Calculated properties

r²SCAN run on triclinic Ti2Nb4CN5 in P1, #1, B_N center (site 1 of 5), 1 of 15 replaced finished: N(E) within ~0.4 eV of EF = 0.398 states/eV per atom
PBEsol run on NbWMo2Co12 in Imm2, neutral Co vacancy (site 2 of 6), 32-atom cell finished: N(E) within ~0.4 eV of EF = 0.940 states/eV per atom, spin polarization near EF = -2.58 %, cell spin magnetic moment = 2.501 Bohr magnetons, highest spin moment of any atom = 0.259 Bohr magnetons
HSEsol run on hexagonal Fe5Ge3 in P63/mcm, #193 finished: N(E) within ~0.4 eV of EF = 0.377 states/eV per atom, spin polarization near EF = -31.90 %, highest spin moment of any atom = 3.153 Bohr magnetons; vs measured: Fe5Ge3 (B8_2, P63/mmc): ordered moment = 1.3 μB (for Fe, 0 K, 2a site)
rMS-RPBEl run on PaP2 in P4/nmm, neutral P vacancy (8-fold site), 24-atom cell finished: N(E) within ~0.4 eV of EF = 0.823 states/eV per atom
r2SCAN+D3(BJ)-ATM run on triclinic Y2Mg3SiGe in P-1, #2 finished: N(E) within ~0.4 eV of EF = 0.455 states/eV per atom
PBEsol run on tetragonal ordered Ba1.5Sr0.5NiBiO6 in P-4m2, #115 finished: N(E) within ~0.4 eV of EF = 0.634 states/eV per atom, mixing energy relative to Ba2NiBiO6 and Sr2NiBiO6 in the Fm-3m structure = 0.727 meV/atom
HSE06 run on hexagonal IrCo6Ni in P-6m2, #187, V_Co⁰ center (site 1 of 2), supercell of 24 atoms (remark: doubtful: the run may have ended in a false, metastable or unconverged electronic or spin state) finished: N(E) within ~0.4 eV of EF = 0.308 states/eV per atom, spin polarization near EF = -29.48 %, cell spin magnetic moment = 39.18 Bohr magnetons, highest spin moment of any atom = 2.204 Bohr magnetons
HSE06 run on Mo6IrCu in Pm-3 finished: N(E) within ~0.4 eV of EF = 0.829 states/eV per atom
PBEsol run on alpha-Sr2VO4 in I4/mmm, La substituting for Sr, 1 in 10 finished: N(E) within ~0.4 eV of EF = 0.278 states/eV per atom, spin polarization near EF = 71.64 %, cell spin magnetic moment = 5.264 Bohr magnetons, highest spin moment of any atom = 0.878 Bohr magnetons
r²SCAN run on tetragonal NbFePd14 in P4/mmm, #123, V_Pd⁰ center (site 3 of 5), supercell of 32 atoms finished: N(E) within ~0.4 eV of EF = 0.926 states/eV per atom, spin polarization near EF = -15.19 %, highest spin moment of any atom = 3.610 Bohr magnetons
PBEsol run on γ-Ni, Pb_Ni center, 1 of 27 replaced finished: N(E) within ~0.4 eV of EF = 1.516 states/eV per atom, spin polarization near EF = -59.54 %, highest spin moment of any atom = 0.667 Bohr magnetons
PBEsol run on cubic FeAl2 in Fd-3m, #227, Al_Fe⁰ center, supercell of 24 atoms finished: N(E) within ~0.4 eV of EF = 0.652 states/eV per atom
r²SCAN run on orthorhombic Zr5CN4 in Immm, #71 finished: N(E) within ~0.4 eV of EF = 0.299 states/eV per atom
r²SCAN run on hexagonal WAl5 in P6322, #182, Y_W center, 1 of 8 replaced finished: N(E) within ~0.4 eV of EF = 0.246 states/eV per atom
HSE12s run on hexagonal SrPdIn in P-6m2, #187, V_Sr⁰ center, supercell of 36 atoms finished: N(E) within ~0.4 eV of EF = 0.521 states/eV per atom
HISS run on tetragonal MgLa14Bi in P4/mmm, #123 finished: N(E) within ~0.4 eV of EF = 1.093 states/eV per atom